First-principles data

HfTi3O8 (hafnium titanium oxide) (space group P2/m), +2.4% biaxial strain in the (001) plane, other dimensions held by DFT-PBE → mean distance to the nearest neighbour 2.022 Å, shortest distance from Ti to its first shell of neighbours 2.006 Å, longest distance from Ti to its first shell of neighbours 2.025 Å